Computed values

Task: estimate the r2SCAN+rVV10 result for Bi₃InTe₆ in C2/m, no. 12.
Answer: formation enthalpy -0.3 eV atom⁻¹

Q: What does DFT-r2SCAN give for GeMoO₄ in P2₁/c, no. 14?
A: The formation enthalpy is -1.9 eV atom⁻¹.

Q: What does r2SCAN+rVV10 give for In2SiS5 in P1?
A: The formation enthalpy is -0.7 eV atom⁻¹.

Task: estimate the DFT-r2SCAN result for CoMnS₂ in R3m, no. 160.
Answer: formation enthalpy -0.8 eV atom⁻¹

Task: estimate the DFT-r2SCAN result for Fe₃Co₄B₃ in P6₃mc, no. 186.
Answer: formation enthalpy -0.2 eV atom⁻¹

Q: What does DFT-r2SCAN give for MgScN in P4/nmm, no. 129?
A: The formation enthalpy is -1.4 eV atom⁻¹.

Task: estimate the DFT-r2SCAN result for Ti6N in R-3.
Answer: formation enthalpy -0.6 eV atom⁻¹

Task: estimate the DFT-r2SCAN result for FeAlO₃ in R3c, no. 161.
Answer: formation enthalpy -2.5 eV atom⁻¹